ZrRhAs(110) slab (space group F4̄3m), 6.4 Å thick film | r²SCAN+rVV10 | electron work function: 3.9 eV
Mg₅VO₆(010) slab (space group C2/m), 13.4 Å thick film | GGA-PBEsol | electron work function: 3.5 eV
PdAu₂Sn₄(010) slab (space group C2/m), 4.2 Å thick film | vdW-DF3-opt2 | electron work function: 4.8 eV
Ta₂Nb₅(110) slab (space group I4/mmm), 6.9 Å thick film | N12 | electron work function: 4.4 eV
AuAsTe, film with its surfaces parallel to the (010) planes, slab thickness of about 8 Å, indexed in the ordered cell, As atoms nearest the surface replaced with Sb | r²SCAN | electron work function: 4.5 eV
Pt₃PdNi₄(110) slab (space group P4mm), 9.5 Å thick film | r²SCAN | electron work function: 5.1 eV
Ta₃TiC₄(100) slab (space group I4/mmm), 4.4 Å thick film | r²SCAN | electron work function: 3.2 eV
Co₃Ga₂(110) slab (space group P4/mmm), 4.0 Å thick film | r²SCAN (remark: doubtful) | electron work function: 4.6 eV
CsMo3Te3, (10-10) film, about 9 Å thick, with K for the outermost Cs | GGA-PBEsol (remark: doubtful) | electron work function: 3.2 eV
AuAgIn, film with its surfaces parallel to the (001) planes, thickness ≈ 9 Å | GGA-PBEsol | electron work function: 4.6 eV
Sc₂Pd₃Sn₂(112̄0) slab (space group R3m), 11.3 Å thick film | HSE | electron work function: 4.0 eV
MgPt₂Si₂(010) slab (space group C2/m), 6.8 Å thick film | WC | electron work function: 4.7 eV
ZrAu₂Al₂(100) slab (space group P4/nmm), 6.1 Å thick film | v2-sregTM | electron work function: 4.4 eV
BeSnSb2 (space group I-42d), (110) surface, 6.4 Å film | HSE | electron work function: 4.9 eV
Rh₄NiZn(010) slab (space group C2/m), 11.8 Å thick film | r²SCAN+rVV10 | electron work function: 4.3 eV
Y2Mo2Ge2C, (100) film, about 9 Å thick (on the ordered crystal's own axes), with Nb for the outermost Mo | LDA | electron work function: 3.6 eV